Simulation summary

Calculations on HfZn [R-3m] with r2SCAN yield a net magnetization of 0.00 μB/atom.
With HSE06, we obtain for AcAlO$_6$SrTi [#216] a theoretical direct gap E$_g$^dir of 4.58 eV, a theoretical band gap including spin-orbit coupling of 4.56 eV, a crystallographic density D$_x$ of 6.96 g cm⁻³ and an energy relative to competing phases of -1 meV atom⁻¹.
With r2SCAN, we obtain for YScS3 [R3c] a formation energy per atom of -2.27 eV atom⁻¹.
Calculations on O$_{11}$Pb$_9$Ti [#75] with r2SCAN+rVV10 yield an average volume per atom of 18.1 Å³/atom.
With r2SCAN, we obtain for MgIr2O6 [P321] a net magnetization of 0.00 μB/atom.
Calculations on Li$_5$Mo$_7$N$_{18}$Si$_4$ [#156] with r2SCAN yield an average volume per atom of 9.9 Å³/atom.
Calculations on AlCu$_7$V$_6$ [#12] with r2SCAN yield a theoretical band gap E$_g$ of 0.00 eV.
Calculations on the (01-12) surface of ScSnO2 [R-3m] with r2SCAN yield a surface energy γ of 0.81 J/m^2.
With r2SCAN, we obtain for As$_4$Ge$_2$Sr$_3$ [#15] a crystallographic density D$_x$ of 4.74 g cm⁻³, an energy relative to competing phases of 22 meV atom⁻¹ and a cohesive energy of the solid of 3.67 eV atom⁻¹.
With the study of a defect in HSE06 (with r2SCAN+rVV10's lattice and size correction), we obtain for interstitial H in Ag3TaTe4 [P-43m] a donor level below the CBM (HSE06) of 1.38 eV, a defect acceptor charge transition level (CTL) relative to E$_V$ from the HSE06 hybrid functional of 0.68 eV, a HSE06 ionization energy of the deepest defect level, measured from the nearer band edge of 0.68 eV and a HSE06 defect formation energy of interstitial hydrogen in the +1 charge state (Fermi level at the VBM, H$_2$ gas reservoir) of 1.58 eV.
With r2SCAN, we obtain for Ag$_2$Al$_6$AsP$_3$S$_4$ [#26] a crystallographic density D$_x$ of 3.29 g cm⁻³, an energy relative to competing phases of 27 meV atom⁻¹ and a cohesive energy of the solid of 4.06 eV atom⁻¹.
Calculations on Al$_2$Mg$_3$Ni$_3$ [#123] with r2SCAN yield a crystallographic density D$_x$ of 4.27 g cm⁻³, an energy relative to competing phases of 33 meV atom⁻¹, a cohesive energy of the solid of 3.66 eV atom⁻¹ and an electronic density of states at the Fermi level N(E$_F$) of 0.39 per eV per atom.
With r2SCAN, we obtain for Al$_3$La$_3$Ni$_2$Pt [#189] a formation energy per atom of -0.69 eV atom⁻¹.
Calculations on CsPaS$_3$ [#221] with an optimally tuned hybrid with spin-orbit coupling yield a theoretical band gap E$_g$ of 2.08 eV.
Calculations on MnOs$_2$ [#63] with r2SCAN yield a crystallographic density D$_x$ of 17.84 g cm⁻³, an energy relative to competing phases of 64 meV atom⁻¹, a cohesive energy of the solid of 6.50 eV atom⁻¹ and an electronic density of states at the Fermi level N(E$_F$) of 0.70 per eV per atom.
With r2SCAN, we obtain for C$_5$Ta$_4$Zr$_2$ [#12] a bulk modulus K of 257 GPa.